Computed values

triclinic NaCo2(SeO4)2(OH)2 (No. 2) / r²SCAN+U / net spin moment: 0.00 Bohr magnetons per atom
tetragonal WMo2N2 (No. 139) / DFT-PBE / bulk modulus K: 321 GPa
tetragonal Li4Mn2As3 (No. 139) / DFT-PBE / maximum local magnetic moment: 3.37 μ_B / volume magnetization μ0M: 0.00 T / magnitude of the spin polarisation P at the Fermi energy: 0.0 % / energetic preference for ferromagnetism over the lowest-lying alternative ordering: -325 meV per magnetic atom
monoclinic Li4Co7O14 (No. 12) / r²SCAN+U / computed energy band gap: 1.54 eV